Task: estimate the GGA-PBEsol result for a Ga dopant on an Al site (site 2 of 4) in InAl4PAs4 (space group Imm2) (1-in-20 replacement).
Answer: substitution energy 0.27 eV

Q: What does r2SCAN+D3(BJ) give for a Mo dopant on a Ti site in ScHfTi2Sb2 (space group I4mm) (1-in-10 replacement)?
A: The substitution energy is 0.48 eV.